Computed values

- Ge4S7Te [R3m]: GGA-PBEsol D_calc 4.429 g cm⁻³, mean nearest-neighbour distance 2.438 Å, a-axis length 7.071 Å, unit-cell parameter c 16.69 Å, d_avg (Ge site to first-shell neighbours) 2.428 Å
- orthorhombic Hf3TaCN3 [Pmmm]: r²SCAN D_calc 13.86 g cm⁻³, mean nearest-neighbour distance 2.254 Å, a-axis length 3.197 Å, lattice constant b 4.518 Å, unit-cell parameter c 6.390 Å, mean distance d_avg of the 6 nearest atoms from the Ta site 2.252 Å